Simulation summary

[PBEsol] Cd5S2Se2Te in I-4m2: lowest optical phonon at the zone centre (negative if imaginary) = 29.08 cm⁻¹
[PET-OMat-S (machine-learned potential)] GeSiW in Cm: lowest optical phonon at the zone centre (negative if imaginary) = 133.6 cm⁻¹